Calculated properties

Crystal & Symmetry & Functional & Mass density [g/cm3] & Formation energy with respect to competing phases [meV per atom] & Cohesive energy of the solid [eV atom⁻¹] & expt. \\
\hline
Al2Ge2O7 & C2/c & r2SCAN+rVV10 & 4.14 & 48 & 5.75 & - \\
KPbBP2O8 & Cc & DFT-r2SCAN & 4.11 & -16 & 5.40 & KPbBP2O8 (I-42d): density = 4.185 g/cm³ (single crystal, calculated from X-ray cell, X-ray diffraction) \\